We ran PET-OMAD-S (machine-learned potential) on InZr2 (P63/mmc) and found that its G_H is 45.20 GPa, its VRH-averaged elastic modulus E is 118.0 GPa, its single-crystal elastic constant C11 is 169.0 GPa, its single-crystal elastic constant C12 is 93.50 GPa, its single-crystal elastic constant C13 is 45.83 GPa and its single-crystal elastic constant C33 is 199.5 GPa.
We ran HSE06 hybrid DFT on GaCuSr (P63/mmc) and found that its theoretical E_g is 0.00 eV.
We ran DFT (PBEsol) on Ca2BiSbO6 (R3) (remark: doubtful) and found that its reciprocal of the direction-averaged inverse hole effective mass is 2.541 m0.
When SnCdK2S4 (I-42m) (under an applied pressure of 3 GPa) is calculated with r2SCAN meta-GGA, the theoretical minimum vertical band gap is 2.831 eV.
We ran MACE-MPA-0 (machine-learned potential) on Sn2ZrSr2BaO9 (P3m1) and found that its volume per atom is 14.4 A^3/atom.
We ran HSE06 hybrid DFT on InCdAsS (R3m) and found that its theoretical minimum vertical band gap is 0.657 eV.
When NiFe2 (Fd-3m) is calculated with HSE06 hybrid DFT, the net magnetic moment μ is 2.18 μ_B/atom.
We ran MACE-MPA-0 (machine-learned potential) on SnCd2Pb4Te7 (R3m) and found that its bulk modulus K is 40 GPa.
We ran SevenNet-l3i5 (machine-learned potential) on Cd2SeTe (Pmmn) and found that its volume per atom is 26.4 A^3/atom.
When Zr2S (P-3m1) is calculated with WC, the electronic DOS in a window of about ±0.2 eV centered on the Fermi energy is 0.445 states/eV per atom and the ⟨v_F⟩ is 3.458 10⁵ m/s.
When WNiB (Cmcm) (on the lattice of TaNiB) is calculated with r2SCAN meta-GGA, the electron-phonon resistivity at 300 K is 19.4 μΩ·cm.
When Ga2NiSe4 (I-42m) is calculated with DFT (PBEsol), the net magnetic moment μ is 0.00 μ_B/atom.